Simulation summary

[r2SCAN+rVV10] a-Na2Si2O5, one H2O molecule, at one cell's bottleneck, in a ring of 1 Na, 6 Si and 7 O atoms, centred 1.18 Å from the nearest atom of the undisturbed glass, closest contact H to O 1.43 Å, at the transition state (remark: a learned potential made the glass; bonds of the glass change; for the intact gas, which may also react with the glass; one of the path's saddles is unconfirmed, so the barrier may be too low; a lower path may be missing): net charge of the molecule from Bader analysis = -0.09 e, bond length (maximum over the molecule's bonds) = 1.043 Å, maximum atomic displacement of the glass = 1.10 Å, host strain energy = 1.36 eV